DFT results

Q: What does PBE+D3(BJ) give for In$_{4}$TeSe$_{2}$S [P3m1, no. 156]?
A: The softest optical mode frequency at q = 0 (negative if unstable) is 18.62 cm⁻¹.

Q: What does GGA-PBE give for Ta$_{3}$Te$_{4}$ [P6$_{3}$/m, no. 176]?
A: The average volume per atom is 26.2 Å3/atom.